When NiCo2Zr5 (space group I4/mcm, No. 140) is calculated with r²SCAN, the distance between nearest cobalt atoms is 2.41 Å, the first-neighbor distance r(Zr–Co) is 2.56 Å and the first-neighbor distance r(Zr–Ni) is 2.79 Å.